## InGaY2N4 (indium gallium yttrium nitride) (Pm, #6)
HSE06@PBE results
calculated lowest direct bandgap: 1.740 eV

## Bi2O2S (I4/mmm)
HSE06@PBE results
calculated lowest direct bandgap: 2.312 eV

## Rb5PCl2 (P4/mmm)
PBEsol results
calculated lowest direct bandgap: 0.772 eV

## SiGe (R-3m)
PBEsol results
calculated lowest direct bandgap: 0.887 eV